1. a parallel bilayer of ZrS2 on H-MoTe2 midway between AbA BcA and AbA CaB stacking, sites lettered from the bottom, anions in capitals, strained to a common lattice: LDA (remark: not checked against measurements; rough, as the gap is nearly or fully closed) E_rel (reference: AbA BcA stacking) 42.09 meV per unit cell, vdW gap d_vdW (atomic plane to atomic plane) 3.140 Å, electrostatic potential jump from the vacuum below to the vacuum above -484.9 mV